First-principles data

At the r2SCAN meta-GGA level, an O vacancy holding one H (charge 0; as H on metal; the missing O was bonded to 1 In and 3 Zn; nearest metals Zn at 1.9 Å, Zn at 2.1 Å, Zn at 2.3 Å, In at 2.5 Å and Ga at 3.7 Å) in a-InGaZnO4 (cooling rate 270 K/ps) (remark: not checked against measurements; a learned potential made the glass; the structure isn't a minimum in HSE06; this form is never the stable one in HSE06) shows a standard deviation of the full EPR spectrum due to In, Ga and H hyperfine splittings of 548.8 mT, a standard deviation of the full EPR spectrum due to In, Ga and H hyperfine splittings excluding the largest-contributing nucleus of 26.9 mT and a spin participation number divided by the number of atoms in the cell (N ≈ 170) of 0.033.

At the r2SCAN meta-GGA level, an O vacancy with one H 4.3 Å away (charge 0; as H on metal; the missing O was bonded to 3 Ga; the metals nearest to the vacant site are Ga at 1.7 Å, Zn at 2.0 Å, In at 2.1 Å, Ga at 3.1 Å and Zn at 3.4 Å) in amorphous In-Ga-Zn oxide (In:Ga:Zn = 1:4:1) (remark: not checked against measurements; a learned potential made the glass; this form is never the stable one in HSE06) shows a standard deviation of the full EPR spectrum due to In, Ga and H hyperfine splittings of 117.5 mT, a standard deviation of the full EPR spectrum due to In, Ga and H hyperfine splittings excluding the largest-contributing nucleus of 72.2 mT and a spin participation number divided by the number of atoms in the cell (N ≈ 170) of 0.041.